Computed values

[PBEsol] Ni2Al3 [P-3m1], off-center F on Ni's site (remark: not checked against measurements; a lower pair with a displaced host atom isn't counted): formation energy relative to that of F's most stable site (extreme Ni-rich limit, where a native defect costs no energy) = 0.26 eV